Computed values

r²SCAN+U gives CrVO3 in P1, no. 1 a me* at 3° from b of 13 m₀, an effective mass of electrons at an angle of 4° to [10−1] of 26 m₀ and an effective mass of electrons at an angle of 20° to [101] of 45 m₀.
r²SCAN+U predicts that MnP3O9 (manganese(III) metaphosphate) in Cc, no. 9 has a me* at 3° from a of 8.8 m₀, an electron effective mass along [010] of 29 m₀ and a conduction-band effective mass at 3° from the normal to the (001) plane of 42 m₀.
r²SCAN+rVV10 gives Mg2Al2Se5 in P-3m1 an effective mass of electrons in the (001) plane of 0.18 m₀ and an effective electron mass in the c direction of 0.40 m₀.
r²SCAN+U gives CoRuF6 in P1, no. 1 an effective mass of electrons at an angle of 7° to [111] of 21 m₀ and an effective mass of electrons at an angle of 25° to [01−1] of 39 m₀.
DFT (r2SCAN) gives SnSbO4 in Cmmm, no. 65 an effective electron mass in the c direction of 0.54 m₀, an electron effective mass along [010] of 0.73 m₀ and an electron mass parallel to the a-axis of 0.99 m₀.
r²SCAN+rVV10 predicts that Tl2CuNbS4 in Fddd, no. 70 has an electron mass parallel to the a-axis of 0.84 m₀, an effective electron mass in the c direction of 0.90 m₀ and an electron effective mass along [010] of 0.90 m₀.
r²SCAN+rVV10 gives C10H11N3O2S in Cc, no. 9 a me* (9° from [001]) of 3.0 m₀, an electron effective mass along [010] of 4.2 m₀ and a conduction-band effective mass 9° off the bc-plane normal of 9.3 m₀.
r²SCAN+U predicts that Ca2FeNb2O8 in C2/c, no. 15 has a me* (2° from [001]) of 3.0 m₀, a conduction-band effective mass 2° off the bc-plane normal of 11 m₀ and an electron effective mass along [010] of 12 m₀.
r²SCAN+rVV10 gives C12H18N4Se2 in C2/c a me* at 16° from a of 1.4 m₀, a conduction-band effective mass at 16° from the normal to the (001) plane of 2.9 m₀ and an electron effective mass along [010] of 3.9 m₀.
r²SCAN+rVV10 gives KCdCl2F in P21/m, no. 11 an electron effective mass along [010] of 0.40 m₀, an effective mass of electrons at an angle of 4° to [10−1] of 0.54 m₀ and an effective mass of electrons at an angle of 3° to [101] of 0.58 m₀.
r²SCAN+U gives K3Ni2Cl7 in I4/mmm, no. 139 an effective mass of electrons in the (001) plane of 1.4 m₀.
DFT (r2SCAN) gives Ga2TiO5 in Cmcm, no. 63 an effective electron mass in the c direction of 1.1 m₀, an electron effective mass along [010] of 2.1 m₀ and an electron mass parallel to the a-axis of 2.4 m₀.